Simulation summary

ZrSn2 (#70)
functional: DFT (PBEsol)
λ⟨ω²⟩: 70 meV²
ω_ln: 14.2 meV

Lu3S4 (#139)
functional: DFT (PBEsol)
λ⟨ω²⟩: 133 meV²
ω_ln: 17.2 meV

LiTaB4 (#191)
functional: DFT (PBEsol)
λ⟨ω²⟩: 658 meV²
ω_ln: 40.4 meV

CaIrSn2 (Cmcm)
functional: DFT (PBEsol)
λ⟨ω²⟩: 68 meV²
ω_ln: 12.4 meV